alpha-alumina, oxygen-site nitrogen next to a vacant oxygen site, charge 0, spin 1/2, about C1 symmetry, nucleus: Al with 5 O at 1.85 to 1.94 Å, with the most spin
functional: HSE06
²⁷Al C<sub>Q</sub>: 6.18 MHz
asymmetry parameter η: 0.29
local spin population from Voronoi analysis: 0.261 electrons
PAW-sphere s spin population of the atom: 0.023 electrons
N<sub>p</sub>↑ − N<sub>p</sub>↓ in the atom's PAW sphere: 0.036 electrons
atomic d spin population ρ<sub>d</sub> (PAW sphere): 0.012 electrons

wurtzite aluminum nitride (space group P6<sub>3</sub>mc), aluminum self-interstitial, charge 0, spin 1/2, about Cs symmetry, nucleus: Al with 3 N at 1.85 to 2.00 Å and 6 Al at 2.30 to 2.57 Å, part of the defect, 2.3 Å from the atom with the most spin
functional: PBEsol on HSE06 geometries
²⁷Al C<sub>Q</sub>: -22.1 MHz
local spin population from Voronoi analysis: 0.154 electrons